Bi2GaIn8 [Immm, #71]; HSE06; N(E) within ~0.4 eV of E_F 0.393 states/eV per atom
LaYO3 (lanthanum yttrium oxide) [C2/m, #12]; PBEsol; direction-averaged hole mass m_h (harmonic mean) 1.928 m_e; isotropic shear modulus μ (Hill approximation) 47.14 GPa; Hill-averaged Young's modulus 126.4 GPa; mixing energy relative to La2O3 and Y2O3 in the P-3m1 structure 25.10 meV per atom; Hill-averaged Poisson ratio 0.340; polycrystalline longitudinal sound velocity 5.589 km s⁻¹
CaAl2O4 [P21/m], Pb substituting for Al (site 1 of 2), 1 in 8; AM05; total spin moment per cell 0.951 μB; maximum atom-resolved spin moment 0.229 μB
AlNi2Pt6 [C2/m, #12], (001) surface, 7.7 Å film; r2SCAN+rVV10; WF 5.2 eV
Mo2WSe3Te3, neutral Te_Se center (next to 3 Mo) in a sheet, 27-atom cell, from the pure elements; HSE06; formation energy 0.6 eV
Al8Cu, (100)-cut slab, about 8 Å thick ({110} on the underlying cubic axes), with Co for the outermost Al; PBEsol; avg. NN distance r_NN 2.321 Å; thickness d from the bottommost to the topmost atom 5.929 Å; substituent–host nearest-neighbor distance in the film 2.238 Å
K2NiO2 [I4/mmm]; PBEsol; maximum atom-resolved spin moment 1.217 μB
Ti2Mg2SrO7 [Imm2, #44], neutral Sr_i center, 24-atom cell; r2SCAN+D3(BJ) (remark: doubtful: the moment doesn't fit the electron count, so bands are partly filled on this k-mesh); total spin moment per cell 1.25 μB; maximum atom-resolved spin moment 0.344 μB
Ga2CrSb2 [Ibam, #72], (010) surface, 17.5 Å film; LDA; computed band-gap energy 0.0 eV
Nb5Se4 [I4/m, #87]; PBEsol; N(E) within ~0.4 eV of E_F 0.544 states/eV per atom
PdMn6Ni [Pmm2, #25]; r²SCAN (remark: doubtful); N(E) within ~0.4 eV of E_F 0.914 states/eV per atom; spin polarization near E_F -24.50 %; maximum atom-resolved spin moment 3.201 μB
Pb2CaTe3, (010)-cut slab, about 10 Å thick, with Zn for the outermost Ca; r²SCAN; E_vac − E_CBM 4.4 eV
CsHSe [P-1, #2], neutral H_i center, 36-atom cell, from the pure elements; HSE06 (remark: doubtful: it includes the strain energy of another functional's geometry); formation energy 1.5 eV
paramelaconite (Cu4O3), W_Cu center (4-fold site), 1 in 16; HSE06 (remark: doubtful: it includes the strain energy of another functional's geometry); substitution energy E_sub 1.2 eV
Hf3S4Te2 [P3m1, #156], Zr_Hf center (site 2 of 3), 1 in 12; rev-vdW-DF2; N(E) within ~0.4 eV of E_F 0.221 states/eV per atom
Rh4Ru [I4/m, #87]; SevenNet-0 (machine-learned potential) (remark: without LO-TO splitting); top zone-centre optical mode 186 cm⁻¹